First-principles data

formula; symmetry; system; functional; calculated band gap [eV]; measured
rhombohedral AgZn; R-3m; keeping the AuAg lattice; LDA; 0.00; unstrained AgZn (phase not stated): band gap 0 eV (metallic, no gap)
rhombohedral TiIn2CaO6; R3; -; evGW@r2SCAN; 4.83; -
tetragonal Al2In2AsP3; P-4m2; -; HSE06; 2.14; -
tetragonal Al2HgInZn2; P4mm; -; r2SCAN; 0.00; -